Computed values

Si(110):H (1 H on each outermost Si), recoil ejection of SiH from the surface, kick 50° from the outward normal at a random open azimuth to the group SiH as a whole, which has 3 Si-Si bonds to the surface and whose Si lies 1.22 Å below the highest atom, 1.25 nm² cell at 0 K, one trajectory after a recoil of 12.64 eV
functional: r²SCAN molecular dynamics
mag. moment on the SiH (atomic spheres, 91.21 fs): 0.22 Bohr magnetons
mag. moment on the SiH (atomic spheres, 120.83 fs): 0.28 Bohr magnetons
mag. moment on the SiH (atomic spheres, 155.54 fs): 0.28 Bohr magnetons

α-cristobalite SiO2(101) with 4.9 Si-H per nm², recoil ejection of SiH from the surface, 23.13 eV of recoil energy imparted along the outward normal to the entire SiH moiety, attached via 3 Si–O bonds with its Si lying 1.35 Å beneath the topmost atom, 1.63 nm² simulation cell, 0 K, single run
functional: r²SCAN molecular dynamics
mag. moment on the SiH (atomic spheres, 55.09 fs): 0.01 Bohr magnetons
mag. moment on the SiH (atomic spheres, 69.96 fs): 0.16 Bohr magnetons
mag. moment on the SiH (atomic spheres, 86.58 fs): 0.21 Bohr magnetons